## BaSnZnSb2 in Cc, neutral Sn-on-Zn antisite, 30-atom cell
EV93 results
electronic density of states near the Fermi level (within about 0.4 eV): 0.238 states/eV per atom

## Mg3Pd12Al in P4/mmm
r2SCAN+rVV10 results
electronic density of states near the Fermi level (within about 0.4 eV): 0.784 states/eV per atom

## MgV4AlC2 in P-6m2
HSE06 results
electronic density of states near the Fermi level (within about 0.4 eV): 0.443 states/eV per atom

## Ti5P3 in P6_3/mcm, no. 193
HSE06 results
electronic density of states near the Fermi level (within about 0.4 eV): 0.606 states/eV per atom

## Zr3Pd2Zn7 in C2/m, no. 12
HSE06 results
electronic density of states near the Fermi level (within about 0.4 eV): 0.679 states/eV per atom

## V3W in Immm
PBEsol results
remark: doubtful: it relaxed to a cell whose proportions differ from the given one's by over 8%
electronic density of states near the Fermi level (within about 0.4 eV): 1.284 states/eV per atom

## Fe3Pd4Ni in C2/m, no. 12, Co-on-Fe substitution (Co_Fe) (next to 4 Fe and 8 Pd), 1 in every 12 substituted
r²SCAN results
electronic density of states near the Fermi level (within about 0.4 eV): 0.674 states/eV per atom
spin polarization P close to the Fermi level: -63.27 %
total spin magnetic moment of the cell: 46.69 Bohr magnetons
highest spin magnetic moment among all atomic sites: 3.479 Bohr magnetons

## LiMnPt2Sn2 in P-4m2
r²SCAN results
electronic density of states near the Fermi level (within about 0.4 eV): 0.487 states/eV per atom
spin polarization P close to the Fermi level: -12.41 %
Voigt–Reuss–Hill shear modulus: 24.55 GPa
Hill-averaged Young's modulus: 68.04 GPa
highest spin magnetic moment among all atomic sites: 4.177 Bohr magnetons
energy of mixing ΔE_mix (reference states: LiPtSn and MnPtSn, both in space group F-43m): 3.348 meV/atom